| Compound | Symmetry | Functional | Remark | Energy of mixing from Sr2HfTiO6 and Pb2HfTiO6 in the P4/mmm structure [meV/atom] |
|---|---|---|---|---|
| orthorhombic SrPbHfTiO₆ | Pmmm, #47 | SevenNet-l3i5 (machine-learned potential) | doubtful: the cell and its end members may not have kept one structure | -1.145 |